Calculated properties

CaSn2O5 (calcium tin oxide) (Cmcm), (110) slab by r²SCAN => specific surface energy 0.75 J/m²
NaGeP (P63mc) by r²SCAN => computed energy band gap 0.84 eV
Sc2Ge3Br12 (P-31m) by r2SCAN+rVV10 => shear modulus μ 10 GPa, tensile modulus 24 GPa
Al35BN36 (P3m1) by r²SCAN => density 3.28 g/cm^3, cohesive energy of the solid 5.82 eV/atom
Li-Pt-Pb compound LiPtPb (F-43m) by r2SCAN+rVV10 => bulk modulus K 76 GPa
Sr3Be2ZnSi3 (strontium beryllium zinc silicide) (Cmcm), (001) slab by r²SCAN => electron work function 1.87 eV
Mg3Pt5B (magnesium platinum boride) (P6_3/mcm) by r²SCAN => net spin moment 0.00 Bohr magnetons per atom
K2Pb2O3 (potassium lead oxide) (I2_13) by r²SCAN => splitting between the spin-up and spin-down conduction band minima 0.00 eV, interband spacing to the next-higher band at the electron band edge 0.54 eV, minimum splitting between the top two valence bands near the VBM 1.44 eV, hole effective mass in the lightest direction 0.34 m_e, m_h* along the heaviest direction 0.34 m_e, energy separation between the VBM and the opposite-spin valence band edge 0.00 eV
Sr9Bi3Ir8O36 (strontium bismuth iridium oxide) (R3) by HSE => computed energy band gap 0.56 eV
Mn4Co5Si4 (P-43m) by r²SCAN => volume per atom 12.6 Å^3/atom
BeSe (beryllium selenide) (P2/m) by r2SCANh => volume per atom 16.4 Å^3/atom
ThCoNiH2 (P63/mmc) by r²SCAN => formation enthalpy -0.34 eV/atom